Calculations on an O atom (bonded to 3 In at 2.14 to 2.17 Å) in non-crystalline In2O3 (quenched structure 5, no defects) with r2SCAN (remark: such values missed their lab check; a learned potential made the glass; the sign means little, as η is near 1) yield a quadrupole coupling C_Q of ¹⁷O of 4.78 MHz and a field-gradient asymmetry η of 0.96.
With LAK on r2SCAN geometries, we obtain for an O atom (bonded to 1 In and 2 Ga; 3.34 Å from the defect) at an O vacancy (charge 0; the missing O was bonded to 3 Ga; nearest metals Ga at 1.5 Å, Ga at 1.6 Å, Ga at 2.6 Å, In at 3.1 Å and Ga at 3.4 Å) in amorphous In-Ga-O with In:Ga = 1:2 (remark: such values missed their lab check; a learned potential made the glass) a quadrupole coupling C_Q of ¹⁷O of 5.03 MHz.
Calculations on an O atom (bonded to 2 In and 2 Ga; to 1 In and 2 Ga without the defect; 2.71 Å from the defect) at interstitial H (charge -1; as H on metal; nearest metals In at 1.8 Å, In at 1.9 Å, Ga at 2.9 Å, Ga at 3.0 Å and Ga at 3.1 Å) in amorphous In-Ga-Zn-O (In:Ga:Zn = 3:2:1) with r2SCAN (remark: such values missed their lab check; a learned potential made the glass; usually not the lowest form at this charge; includes a lasting rearrangement of the glass) yield a quadrupole coupling C_Q of ¹⁷O of 2.22 MHz and a field-gradient asymmetry η of 0.27.
Calculations on an O atom (bonded to 1 In and 2 Ga; 3.16 Å from the defect) at interstitial H (charge +1; as a hydroxyl; nearest metals In at 2.4 Å, Ga at 2.4 Å, Ga at 2.5 Å, In at 2.6 Å and In at 3.8 Å) in amorphous In-Ga-O with In:Ga = 1:1 with r2SCAN (remark: such values missed their lab check; a learned potential made the glass) yield a quadrupole coupling C_Q of ¹⁷O of 3.77 MHz and a field-gradient asymmetry η of 0.70.